Computed values

When ordered Nb5Sn1.5Ge1.5 (Fmm2, no. 42) is calculated with DFT-r2SCAN, the Nb–Nb nearest-neighbor distance is 2.57 angstrom, the Ge–Ge nearest-neighbor distance is 2.59 angstrom, the nearest-neighbour Nb–Ge distance is 2.69 angstrom and the nearest-neighbour Nb–Sn distance is 2.78 angstrom. We ran r²SCAN+rVV10 on C13H22N2O2 (P-1, no. 2) and found that its m_e* at 14° from b is 1.4 m0 and its effective mass of electrons at an angle of 15° to the normal of the (100) plane is 6.6 m0.